Computed values

orthorhombic Cu1 Mn1 P1 (Pnma) by DFT-r2SCAN -> largest site-resolved magnetic moment 3.81 μB, μ_0M_s 0.00 T, abs((N_↑ − N_↓)/(N_↑ + N_↓)) at EF 0.0 %, E(lowest non-FM order) − E(FM) -310 meV per magnetic atom
Rb4OCl2 (I4/mmm) by DFT-HSE06 -> theoretical min. direct gap 1.69 eV
tetragonal Al1 Na1 S4 Zn2 (I-4) by DFT-r2SCAN -> volumetric mass density 3.04 g/cm3, energy above the convex hull of competing phases 72 meV atom⁻¹, E_coh 3.56 eV/atom
rhombohedral B2 O6 Sc1 Y1 (R-3) by DFT-r2SCAN -> K0 161 GPa
rhombohedral Mo1 O12 Sr6 W1 (R-3) by DFT-HSE06 -> theoretical min. direct gap 4.12 eV
rhombohedral Li1 Lu1 S2 (R-3m) by DFT-r2SCAN -> r2SCAN electronic dielectric constant 5.48
Ag2SrO2 (I41/amd) by DFT-HSE06 -> theoretical bandgap energy 2.66 eV
orthorhombic Ba1 Co2 La1 O5 (Pmma) by r²SCAN+U -> largest site-resolved magnetic moment 2.80 μB, μ_0M_s 0.00 T
rhombohedral Hg1 Mn1 O3 (R-3c) by r²SCAN+U -> magnetic moment per atom 0.60 μB per atom
cubic F6 K2 Ti1 (Fm-3m) by PBE0 -> theoretical min. direct gap 8.21 eV, volumetric mass density 2.66 g/cm3, energy above the convex hull of competing phases 29 meV atom⁻¹ [measured: F6 K2 Ti1 (P-3m1): density = 3.012 g/cm³ (relative density)]
hexagonal Ba1 Hg1 Pb1 (P63/mmc) by DFT-PBEsol -> magnetic moment per atom 0.00 μB per atom
trigonal Gd3 Na7 O10 (P-3m1) by DFT-r2SCAN -> volumetric mass density 4.92 g/cm3, E_coh 4.62 eV/atom
tetragonal Al1 F6 K1 Mg1 (P4mm) by DFT-r2SCAN -> E_f -3.67 eV/atom
RbMnCrCl6 (R3) by DFT-PBE -> magnetic moment per atom 0.89 μB per atom
hexagonal Ge1 P1 Pd6 Sb1 (P-6) by DFT-r2SCAN -> volume per atom 15.6 Å^3/atom
rutile-type FeO2 by r²SCAN+U -> volumetric mass density 4.81 g/cm3, energy above the convex hull of competing phases 144 meV atom⁻¹
orthorhombic Mg1 N2 Si1 (Pmc21) by DFT-HSE06 -> volume per atom 10.5 Å^3/atom
Zr6Co16Si7 G phase by DFT-r2SCAN -> largest site-resolved magnetic moment 1.22 μB, μ_0M_s 0.00 T, abs((N_↑ − N_↓)/(N_↑ + N_↓)) at EF 0.0 %, E(lowest non-FM order) − E(FM) -30 meV per magnetic atom
rhombohedral I6 Ni1 Ra1 (R-3m) by r²SCAN+rVV10 -> volumetric mass density 5.94 g/cm3, energy above the convex hull of competing phases 134 meV atom⁻¹, E_coh 2.68 eV/atom, electronic density of states at the Fermi level N(EF) 0.42 per eV per atom
hexagonal Pt3 Si1 Y2 (P6/mmm) by DFT-r2SCAN -> magnetic moment per atom 0.00 μB per atom
cubic Al2 Gd1 Sc1 (Fm-3m) by DFT-r2SCAN -> largest site-resolved magnetic moment 7.20 μB, μ_0M_s 0.00 T, abs((N_↑ − N_↓)/(N_↑ + N_↓)) at EF 0.0 %, E(lowest non-FM order) − E(FM) -22.2 meV per magnetic atom
Sr2Pt (Pca21) by DFT-PBE -> volume per atom 34.7 Å^3/atom
cubic Al2 Mg1 Se4 (Fd-3m) by DFT-r2SCAN -> shear elastic modulus 31 GPa, elastic modulus (E) 82 GPa
cubic Ce1 Mg1 Ni4 (F-43m) by DFT-r2SCAN -> volumetric mass density 7.86 g/cm3, energy above the convex hull of competing phases -48 meV atom⁻¹, E_coh 4.38 eV/atom, electronic density of states at the Fermi level N(EF) 0.28 per eV per atom